Simulation summary

Compound & Symmetry & System & Functional & Result \\
\hline
C4Ge7Si5 & No. 1 & - & hybrid DFT (HSE06) & density of states within about 0.4 eV of the Fermi energy 0.100 states/eV per atom \\
MgPt9Al2 & P4/mmm & neutral Pt vacancy (site 1 of 4), 48-atom cell & hybrid DFT (HSE06) & density of states within about 0.4 eV of the Fermi energy 0.522 states/eV per atom \\
Mg-La-Zn compound Mg2LaZn3 & No. 191 & Cu substitutional on Mg, 1 in 12 & vdW-DF2 & density of states within about 0.4 eV of the Fermi energy 0.557 states/eV per atom \\
Pd-Au compound Pd3Au7 & No. 12 & neutral Au-on-Pd antisite defect (next to 10 Au and 2 Pd), 30-atom cell & hybrid DFT (HSE06) & density of states within about 0.4 eV of the Fermi energy 0.256 states/eV per atom \\
CGe4Si5 & No. 8 & Mn substitutional on Si (site 4 of 5), 1 in 20 & DFT (r2SCAN) & density of states within about 0.4 eV of the Fermi energy 0.084 states/eV per atom; spin polarisation near the Fermi level 45.85 %; net μ_spin per cell 3.067 Bohr magnetons; maximum local spin moment 3.202 Bohr magnetons \\
Rh-Ni-Cu compound RhNi4Cu15 & No. 123 & Fe substitutional on Ni (site 2 of 2), 12.5% Fe & DFT (r2SCAN) & density of states within about 0.4 eV of the Fermi energy 0.682 states/eV per atom; spin polarisation near the Fermi level -13.37 %; net μ_spin per cell 3.601 Bohr magnetons; maximum local spin moment 3.161 Bohr magnetons \\
Sc-V-Al compound ScV4Al8 & No. 139 & - & WC & density of states within about 0.4 eV of the Fermi energy 0.705 states/eV per atom \\
Ta-Au compound Ta3Au2 & No. 139 & - & DFT (LDA) & density of states within about 0.4 eV of the Fermi energy 0.608 states/eV per atom \\
La-Pd-Ga compound LaPdGa & No. 187 & Pt substitutional on Pd, 5.56% Pt & DFT (r2SCAN) & density of states within about 0.4 eV of the Fermi energy 0.720 states/eV per atom \\
Pt2SSe5Ti & No. 156 & - & HSE06+D3(BJ) & density of states within about 0.4 eV of the Fermi energy 0.122 states/eV per atom \\
Pd6InSb (palladium indium antimonide) & No. 187 & neutral N interstitial defect, 24-atom cell & LAK & density of states within about 0.4 eV of the Fermi energy 0.393 states/eV per atom \\
rock-salt NZr & - & Lu substitutional on Zr, 1 in 27 & r2SCAN+D3(BJ)-ATM & density of states within about 0.4 eV of the Fermi energy 0.298 states/eV per atom \\